Computed values

Task: estimate the r²SCAN+rVV10 result for bis(ethylcyclopentadienyl)ruthenium adsorbed on bare (110) face of molybdenum (1.12 nm² supercell) (remark: the adsorbed molecule has a nearly broken bond).
Answer: shortest distance from the molecule's Ru to the surface's Mo 2.55 Å, shortest distance from the molecule's C to the surface's Mo 2.07 Å, shortest distance from the molecule's H to the surface's Mo 1.93 Å, elongation of the molecule's most stretched Ru-C bond on adsorption 91 % and net Bader charge of the adsorbed molecule -2.13 e